Simulation summary

AgNi2Si (P4/mmm, no. 123), (110) surface, 7.7 Å thick film by hybrid DFT (HSE06) -> mean density of states in a window of roughly ±0.2 eV centred on E_F 0.287 states/eV per atom
ordered Na0.5Li0.5O (P6_3/mmc, no. 194), (11-20) surface, 6.6 Å thick film by HISS -> calculated bandgap 4.61 eV
GaMg3 (Pmmn, no. 59) by r2SCAN+D3(BJ)-ATM (remark: doubtful) -> mean density of states in a window of roughly ±0.4 eV centred on E_F 0.359 states/eV per atom
CuNi2W (P4/mmm, no. 123), (110) surface, 7.5 Å thick film by DFT (r2SCAN) -> mean density of states in a window of roughly ±0.2 eV centred on E_F 0.649 states/eV per atom
AlNbZrC (P-3m1, no. 164), Ge substituting for Al, 1 out of 8 by r2SCAN+SOC -> substitution energy -0.36 eV
CaB4 (Pnma, no. 62) by MACE-MPA-0 (machine-learned potential) -> bulk modulus K 147 GPa
As4S3Te3 (Cm), sheet, 1 layer by HSE06@PBE (remark: doubtful) -> ionization potential (IP) 6.20 eV
BiGaPt2Hf2, (110) slab, ≈9 Å thick, Bi → As substitution at the outermost Bi sites by DFT-PBEsol -> mean nearest-neighbor separation 2.602 Å, vertical distance between the top and bottom atoms 6.613 Å, nearest-neighbour distance from a substitution site to the rest of the slab 2.713 Å